Computed values

1. Y$_2$ScInN$_4$ (R3m, #160), -4.5% biaxial strain in the (0001) plane: PBEsol effective mass of electrons 0.31 m0